First-principles data

## La4Pt3AuGe8 in #8
PBEsol results
V/N: 21 Å³ per atom

## Zr3SnO8 in #215
TM results
V/N: 11 Å³ per atom

## TeAsCl in P3m1
rVV10 results
V/N: 28 Å³ per atom

## PtCu6 in R-3m
PBEsol results
V/N: 12 Å³ per atom

## EuRhSi3 in I4mm
PBEsol results
V/N: 17 Å³ per atom

## Ni4Pd in #71
HSE06 results
remark: doubtful: the cell isn't fully relaxed
V/N: 13 Å³ per atom

## PtTeCl2 in #2
rVV10 results
V/N: 25 Å³ per atom

## Hf5Ru4In in #123
r2SCAN results
V/N: 18 Å³ per atom

## Pt2Ni3B2 in C2/m
PET-OMat-S (machine-learned potential) results
V/N: 11 Å³ per atom

## Ge2PtSe2Te2 in #12
HSE06+D3 results
V/N: 26 Å³ per atom

## Au2HgO4 in #88
PBEsol results
V/N: 13 Å³ per atom

## Zr3Ni2PdAl3 in #189
PBEsol results
V/N: 16 Å³ per atom

## ordered Mg0.4Zn0.6S0.8Te0.2 in #160
HSE06 results
V/N: 23 Å³ per atom

## Cs2LiAgCl4 in #99
PBEsol results
V/N: 29 Å³ per atom

## In4BiSb3O8 in #166
r2SCAN results
V/N: 16 Å³ per atom

## ordered Hf0.5Zr0.25Ti0.25Se2 in #10
rVV10 results
V/N: 25 Å³ per atom